Simulation summary

Nb4InB2P (space group P-6m2) by DFT (r2SCAN) => electric field gradient Vzz at In -20.9 ×10²¹ V/m², asymmetry parameter of the electric field gradient at In 0.00, In quadrupolar coupling magnitude 391 MHz, highest nuclear quadrupole resonance frequency of indium 65.1 MHz, electric field gradient Vzz at B 0.08 ×10²¹ V/m², asymmetry parameter of the electric field gradient at B 0.00
CaNi2Sb2 (space group C2/m) by DFT (r2SCAN) => real part of the dielectric function at 633 nm -2.9, optical dielectric constant (imaginary part, 633 nm) 13
AuSn2 (space group Pbca) by DFT (r2SCAN) => ε″ (interband, 0.5 eV) 91, ε″ (interband, 0.75 eV) 75, ε″ (interband, 1 eV) 75, ε″ (interband, 1.25 eV) 56, ε″ (interband, 1.5 eV) 43, ε″ (interband, 2 eV) 36
MgB2F8 (space group C2/m) by r2SCAN+rVV10 => ratio of bulk modulus to shear modulus 1.68, longitudinal wave velocity 3.72 km s⁻¹, speed of sound (transverse waves) 2.14 km s⁻¹, Debye sound velocity vD 2.38 km s⁻¹, θ_Debye 316 K, κL,min 0.89 W m-1 K-1
Al7Cu16Tm6 (space group Fm-3m) by DFT (r2SCAN) => cell volume per atom 15.4 Å³ per atom
IrRuSnO6 (space group P4_2nm) by DFT (r2SCAN) => saturation magnetization 0.12 T
AlGaNi2Mg4 (space group P-6m2) by DFT (r2SCAN) => ε″ (interband, 3 eV) 23, ε″ (interband, 5 eV) 5.3
ZnTiTeO6 (space group P-31c) by DFT (r2SCAN) => electron effective mass m* 1.10 m_e